Computed values

Formula & Symmetry & Case & Functional & Remark & Result \\
\hline
CuInSeS & I212121 & electrons & r²SCAN + spin-orbit coupling & The undoped crystal's own electrons and holes change the coefficient by 10 μV/K or more up to 10¹⁸ per cm³ at 600 K and up to 10¹⁹ at 900 K, and the second set's often at heavier doping and lower temperature too. Those values hang on the gap, and on giving electrons and holes the same relaxation time. r2SCAN usually makes a gap too narrow. HSE06 gives these bands a gap of 0.97 eV & Seebeck coefficient at 900 K (doping 1e+18 per cm³) -99 μV/K; Seebeck coefficient at 900 K (doping 1e+19 per cm³) -117 μV/K \\
rankinite (tricalcium disilicate) & - & conduction-band electrons & HSE06 + spin-orbit coupling & - & Seebeck coefficient at 900 K (doping 1e+18 per cm³) -553 μV/K; Seebeck coefficient at 900 K (doping 1e+19 per cm³) -356 μV/K; Seebeck coefficient at 900 K (doping 1e+20 per cm³) -172 μV/K \\
barium diselenite & P2_1/c & holes & r²SCAN + spin-orbit coupling & The holes are so heavy that they may hop rather than move in bands, which the calculation assumes & Seebeck coefficient at 900 K (doping 1e+18 per cm³) 822 μV/K; Seebeck coefficient at 900 K (doping 1e+19 per cm³) 624 μV/K; Seebeck coefficient at 900 K (doping 1e+20 per cm³) 425 μV/K; Seebeck coefficient at 900 K (doping 1e+21 per cm³) 227 μV/K \\
defect chalcopyrite cadmium gallium telluride & I-4 & conduction-band electrons & HSE06 + spin-orbit coupling & - & Seebeck coefficient at 900 K (doping 1e+18 per cm³) -644 μV/K; Seebeck coefficient at 900 K (doping 1e+19 per cm³) -447 μV/K; Seebeck coefficient at 900 K (doping 1e+20 per cm³) -260 μV/K; Seebeck coefficient at 900 K (doping 1e+21 per cm³) -116 μV/K \\
RuAsP & Pmn21 & holes & r²SCAN + spin-orbit coupling & The undoped crystal's own electrons and holes change the coefficient by 10 μV/K or more up to 10¹⁹ per cm³ at 600 K and up to 10²⁰ at 900 K, and the second set's often at heavier doping and lower temperature too. Those values hang on the gap, and on giving electrons and holes the same relaxation time. r2SCAN usually makes a gap too narrow. HSE06 gives these bands a gap of 0.95 eV & Seebeck coefficient at 900 K (doping 1e+18 per cm³) 6 μV/K; Seebeck coefficient at 900 K (doping 1e+19 per cm³) 153 μV/K; Seebeck coefficient at 900 K (doping 1e+20 per cm³) 342 μV/K; Seebeck coefficient at 900 K (doping 1e+21 per cm³) 183 μV/K \\
YAgSe2 & P212121 & holes & r²SCAN + spin-orbit coupling & - & Seebeck coefficient at 900 K (doping 1e+18 per cm³) 588 μV/K; Seebeck coefficient at 900 K (doping 1e+19 per cm³) 391 μV/K; Seebeck coefficient at 900 K (doping 1e+20 per cm³) 208 μV/K; Seebeck coefficient at 900 K (doping 1e+21 per cm³) 101 μV/K \\
Mg2CdO3 & P-3m1 & electrons & r²SCAN + spin-orbit coupling & - & Seebeck coefficient at 900 K (doping 1e+18 per cm³) -496 μV/K; Seebeck coefficient at 900 K (doping 1e+19 per cm³) -300 μV/K; Seebeck coefficient at 900 K (doping 1e+20 per cm³) -128 μV/K \\
Ba3As2P & P-62m & conduction-band electrons & HSE06 + spin-orbit coupling & - & Seebeck coefficient at 900 K (doping 1e+18 per cm³) -528 μV/K; Seebeck coefficient at 900 K (doping 1e+19 per cm³) -358 μV/K; Seebeck coefficient at 900 K (doping 1e+20 per cm³) -181 μV/K; Seebeck coefficient at 900 K (doping 1e+21 per cm³) -68 μV/K \\
lithium tetrafluoroaurate & C2/c & holes & HSE06 + spin-orbit coupling & The holes are so heavy that they may hop rather than move in bands, which the calculation assumes & Seebeck coefficient at 900 K (doping 1e+18 per cm³) 852 μV/K; Seebeck coefficient at 900 K (doping 1e+19 per cm³) 654 μV/K; Seebeck coefficient at 900 K (doping 1e+20 per cm³) 455 μV/K; Seebeck coefficient at 900 K (doping 1e+21 per cm³) 256 μV/K \\
GaAl3N4 & Pm & holes & HSE06 + spin-orbit coupling & - & Seebeck coefficient at 900 K (doping 1e+18 per cm³) 800 μV/K; Seebeck coefficient at 900 K (doping 1e+19 per cm³) 602 μV/K; Seebeck coefficient at 900 K (doping 1e+20 per cm³) 405 μV/K; Seebeck coefficient at 900 K (doping 1e+21 per cm³) 216 μV/K \\
ABW-type RbAlSiO4 & - & conduction-band electrons & HSE06 + spin-orbit coupling & - & Seebeck coefficient at 900 K (doping 1e+18 per cm³) -537 μV/K; Seebeck coefficient at 900 K (doping 1e+19 per cm³) -340 μV/K; Seebeck coefficient at 900 K (doping 1e+20 per cm³) -158 μV/K \\
NdAlO3 & R-3c & electrons & hybrid DFT (HSE06) & - & Seebeck coefficient at 900 K (doping 1e+18 per cm³) -668 μV/K; Seebeck coefficient at 900 K (doping 1e+19 per cm³) -470 μV/K; Seebeck coefficient at 900 K (doping 1e+20 per cm³) -274 μV/K; Seebeck coefficient at 900 K (doping 1e+21 per cm³) -101 μV/K \\